Computed values

Formula  Space group  System  Theory  Result
Ta3VS10  P4mm  at 3 GPa  DFT-PBE  average volume per atom 31 Å³ per atom
monoclinic In<sub>4</sub>Al<sub>2</sub>P<sub>5</sub>Sb  #6  uniaxial ε_[001] = -4.5%, ε<sub>⊥</sub> = 0  PBE+D3(BJ)  reciprocal of the direction-averaged inverse hole effective mass 0.212 m₀; elastic strain energy 20.36 meV atom⁻¹; σ (uniaxial, tension positive) -5.869 GPa
CsCl-type MgSc  -  -  MACE-MPA-0 (machine-learned potential)  modulus of rigidity (Hill average) 30.11 GPa; VRH Young's modulus 75.23 GPa; second-order elastic constant C<sub>11</sub> 68.63 GPa; second-order elastic constant C<sub>12</sub> 40.69 GPa; second-order elastic constant C<sub>44</sub> 50.02 GPa; Poisson's ratio (Voigt–Reuss–Hill average) 0.249
wurtzite ZnTe  #186  biaxial ε<sub>∥</sub> = +1.6%, (0001) plane  PET-OMat-S (machine-learned potential)  elastic strain energy 4.293 meV atom⁻¹; mean in-plane normal stress in the tension-positive convention 1.437 GPa